DFT results

At the PBEsol with the coupling to phonons level, tetragonal B₂Nb₂Ti in P4/mbm shows a Sommerfeld constant γ of 10.21 mJ/(mol K²).